DFT results

- Au3AlGa2O6 (C2/m): DFT (PBEsol) mean distance d_avg of the 2 nearest atoms from the Au site 2.083 Å
- monoclinic AuBiO2 (C2/m): HSE06 hybrid DFT mean distance d_avg of the 2 nearest atoms from the Au site 2.008 Å